Computed values

| Formula | Space group | measured | Method | Remark | Formation energy [eV/atom] |
|---|---|---|---|---|---|
| tetragonal In3Ni4 | I4/mmm | - | PBEsol | - | -0.01 |
| rhombohedral WCrF6 | R-3 | - | r²SCAN | doubtful | -2.58 |
| tetragonal CaP2S4 | I4/m | - | HSE06 | doubtful: it includes the strain energy of another functional's geometry | -0.21 |
| orthorhombic CoLiF4 | Cmmm | - | PBEsol | not the ground state | -2.15 |
| monoclinic ordered MgTe0.5S2.5 | C2/c | - | HSE06 | doubtful: it includes the strain energy of another functional's geometry | -0.56 |
| hexagonal GaIn2Mg3Sr3 | P-62m | - | PBEsol | - | -0.33 |
| monoclinic ordered Ti0.75Hf0.25S0.25Se1.75 | Cm | - | rVV10 | - | -1.17 |
| wurtzite mercury(II) sulfide | - | HgS (α (cinnabar), P3121): formation enthalpy -58.2 kJ/mol, or -0.302 eV/atom (298 K) | vdW-DF3-opt1 | - | -0.20 |
| Ag3In2 | Fddd | - | PBEsol | - | 0.02 |
| tetragonal Al2CdMn | I4/mmm | - | r²SCAN | - | -0.04 |
| trigonal Zn4CdMgO6 | P3 | - | HSE06 | doubtful: it includes the strain energy of another functional's geometry | -1.66 |
| Si2H2Cl4 | P21/c | - | rev-vdW-DF2 | doubtful: it includes the strain energy of another functional's geometry | -0.85 |